| Compound | Space group | Functional | Remark | Heat of formation [eV/atom] |
|---|---|---|---|---|
| NbTa₂Sr₄LiO₁₂ | I4/mmm | PBEsol | - | -3.0 |
| AlBaSiF | P4/nmm | SCAN+rVV10 | doubtful: it includes the strain energy of another functional's geometry | -1.8 |
| InCdPSe | R3m | MACE-MPA-0 (machine-learned potential) | - | -0.4 |
| La2Ti2O7 | C2/m | HSE06 | - | -3.5 |
| CoSc₅ | C2/m | PBEsol | - | -0.1 |
| LaMn2SiN | Cmcm | HSE06 | not the ground state; doubtful: it includes the strain energy of another functional's geometry | -0.4 |
| Pb₄SrSe₂S₃ | Immm | r2SCAN | - | -1.0 |
| GaLa₂Ag₃O₆ | C2/m | r2SCAN | - | -2.0 |